Computed values

| compound | case | theory | remark | In 3d core-level binding energy shift relative to the In average in the defect-free film [eV] |
|---|---|---|---|---|
| amorphous InGaZnO4 of low density (4.75 g/cm³) | In atom (neighbours O at 1.99, 2.05, 2.09 and 2.11 Å; nearest metal In at 3.21 Å; 3.85 Å from the defect) at interstitial H (charge +1; as a hydroxyl; nearest metals Ga at 2.4 Å, In at 2.7 Å, Ga at 3.3 Å, Zn at 3.5 Å and Ga at 3.7 Å) | LAK ΔSCF on r2SCAN geometries | not checked against measurements; a learned potential made the glass; without the cell's charged background, about 0.2 eV higher per unit of positive charge | 0.21 |